Calculations on a selenium substitutional on sulfur (site 1 of 3) in AgCu2PS4 in No. 31 (1 in 16) with mBEEF (remark: doubtful: it includes the strain energy of another functional's geometry) yield a substitution energy of 0.36 eV.
Calculations on the (010) surface of Pb7S5Se2 in P-1 (8.5 Å film) with r2SCAN yield an E_vac − E_VBM of 4.57 eV.